Calculated properties

Zn2GaO2N [Cmc21] by DD-RSH-CAM with spin-orbit coupling → theoretical Eg 3.53 eV
indium tin selenide (In2SnSe4) [C2/m, No. 12] by HSE06 → theoretical smallest valence-to-conduction band separation at the same k-point 0.83 eV, theoretical electronic band gap Eg with SOC included 0.12 eV
palladium selenide (Pd6Se) [Pnma, No. 62] by r2SCAN (remark: with most of the surface rearranged) → elongation of the equilibrium crystal shape 1.11, equilibrium crystal shape (ECS) flatness 1.09
Ni15InSi8O32 [Cm, No. 8] by r2SCAN+U → bulk modulus B0 218 GPa
lead zirconium oxide (PbZrO3) [Amm2, No. 38] by r2SCAN+rVV10 → heat of formation -2.75 eV per atom
HfZn2Ge [P4/mmm] by r2SCAN → heat of formation -0.32 eV per atom
Ca4Zr4Ge7SiO28 [P1, No. 1] by r2SCAN → bulk modulus B0 128 GPa
silver mercury bromide (AgHgBr3) [C2/m, No. 12], (11-1) facet by r2SCAN+D4 (remark: perhaps lowered by a distortion) → specific surface energy 0.18 J m⁻²
Hf3SiO [Cmcm, No. 63] by r2SCAN+rVV10 → rigidity modulus 103 GPa, modulus of elasticity in tension 260 GPa
sodium calcium tantalum oxide (NaCaTa2O6) [Cmmm, No. 65], (110) facet by r2SCAN → specific surface energy 1.41 J m⁻²
Zr-Zn compound ZrZn11 [I4_1/amd, No. 141] by r2SCAN → bulk modulus B0 107 GPa
lutetium copper sulfide (LuCuS2) [Pnma, No. 62] by r2SCAN → bulk modulus B0 80 GPa